Computed values

## zinc blende CuBr, +2% (111) biaxial strain
GW (G₀W₀@PBE) results
theoretical E_gap: 1.18 eV
experimental value: unstrained CuBr (zinc blende, F-43m): band gap = 2.91 eV (300 K)